Simulation summary

RbVO2(SO4)·3H2O (space group P21, No. 4), hole transport by HSE06 + SOC (remark: The holes are so heavy that they may hop rather than move in bands, which the calculation assumes) → absolute Seebeck coefficient S(T = 300 K) at doping level N = 1e+18 cm⁻³ 795 μV/K, absolute Seebeck coefficient S(T = 300 K) at doping level N = 1e+19 cm⁻³ 596 μV/K, absolute Seebeck coefficient S(T = 300 K) at doping level N = 1e+20 cm⁻³ 398 μV/K, absolute Seebeck coefficient S(T = 300 K) at doping level N = 1e+21 cm⁻³ 198 μV/K
aragonite-type PrBO3, at 600 kelvin by r2SCAN meta-GGA → 50% thermal conductivity accumulation frequency at 100 nm grain size 79 cm-1, 90% thermal conductivity accumulation frequency at 100 nm grain size 299 cm-1
BaCa3S4 (space group P63/mmc, No. 194) by r²SCAN and r²SCAN+rVV10 → high-frequency dielectric constant 4.65, ionic dielectric constant 6.16, refractive index 2.16, birefringence δ 0.043, sub-gap reflectivity R 0.134, αe 26.1 Å³ per formula unit
BiCr2WO8 (space group Cmmm) by r²SCAN+U (remark: has imaginary modes) → softest phonon mode frequency (negative if unstable) -296 cm-1
CuCoO3 (space group R-3), at 600 K by r²SCAN+U → intragrain lattice thermal conductivity along a for a grain size of 100 nm 9.4 W/m-K, grain-interior phonon thermal conductivity parallel to b at 100 nm grain size 9.4 W/m-K, lattice thermal conductivity along the c axis within a single 100 nm grain 10 W/m-K
Ba6HfO8 (space group Fm-3m, No. 225) by r2SCAN meta-GGA → average ħω_LO 53 meV
Ba2SmOsO6 (space group Fm-3m, No. 225) by r2SCAN meta-GGA → Os–O nearest-neighbor distance 1.96 Å, Sm–O nearest-neighbor distance 2.28 Å, Ba–O nearest-neighbor distance 3.00 Å
CsMnAs (space group P4/nmm) by HSE06 hybrid DFT → high-frequency dielectric constant 7.07, refractive index 2.66, birefringence δ 0.405, sub-gap reflectivity R 0.206, αe 13.5 Å³ per formula unit
Na3Ca3AlP4 (space group P63mc, No. 186), at 300 kelvin by r2SCAN meta-GGA → intragrain lattice thermal conductivity along a for a grain size of 100 nm 1.4 W/m-K, grain-interior phonon thermal conductivity parallel to b at 100 nm grain size 1.4 W/m-K, lattice thermal conductivity along the c axis within a single 100 nm grain 1.5 W/m-K
monoclinic HfO2 (space group P21/c, No. 14), hole transport by r²SCAN + SOC → peak thermoelectric power factor per relaxation time at 300 K 14 ×10¹⁰ W/(m K² s), peak thermoelectric power factor per relaxation time at 600 K 29 ×10¹⁰ W/(m K² s), peak thermoelectric power factor per relaxation time at 900 K 41 ×10¹⁰ W/(m K² s)
Sr3Ga3NbSi2O14 (space group P321, No. 150), at 300 kelvin by r2SCAN meta-GGA → phonon thermal conductivity 1.8 W/m-K, κ_lat without phonon-isotope scattering 1.8 W/m-K, κph with boundary scattering for 100 nm grains 1.6 W/m-K, thermal diffusivity due to phonons 0.80 mm²/s, CV 2.29 MJ/(m³ K), Cv-weighted anharmonic phonon linewidth as % of frequency 3.0
MgCdZn2Te4 (space group I-42m, No. 121), hole transport by r²SCAN + SOC → absolute Seebeck coefficient S(T = 300 K) at doping level N = 1e+18 cm⁻³ 472 μV/K, absolute Seebeck coefficient S(T = 300 K) at doping level N = 1e+19 cm⁻³ 283 μV/K, absolute Seebeck coefficient S(T = 300 K) at doping level N = 1e+20 cm⁻³ 122 μV/K, absolute Seebeck coefficient S(T = 300 K) at doping level N = 1e+21 cm⁻³ 35 μV/K
β1-K2ThF6, free carriers (electrons) by r²SCAN + SOC (remark: The electrons are so heavy that they may hop rather than move in bands, which the calculation assumes) → peak thermoelectric power factor per relaxation time at 300 K 4.8 ×10¹⁰ W/(m K² s), peak thermoelectric power factor per relaxation time at 600 K 4.0 ×10¹⁰ W/(m K² s), peak thermoelectric power factor per relaxation time at 900 K 3.9 ×10¹⁰ W/(m K² s)
YSi3N5 (space group P212121, No. 19), free carriers (electrons) by HSE06 + SOC → absolute Seebeck coefficient S(T = 600 K) at doping level N = 1e+18 cm⁻³ -768 μV/K, absolute Seebeck coefficient S(T = 600 K) at doping level N = 1e+19 cm⁻³ -570 μV/K, absolute Seebeck coefficient S(T = 600 K) at doping level N = 1e+20 cm⁻³ -372 μV/K, absolute Seebeck coefficient S(T = 600 K) at doping level N = 1e+21 cm⁻³ -179 μV/K
CsGa3 (space group I-4m2, No. 119) by r2SCAN meta-GGA → mean Cs on-site force constant 41 N/m, mean Ga on-site force constant 87 N/m
CaAl2O4 (space group P21/m, No. 11), at 300 kelvin by r2SCAN meta-GGA → frequency ω at which the normalized cumulative κL reaches 50% 115 cm-1, frequency ω at which the normalized cumulative κL reaches 90% 342 cm-1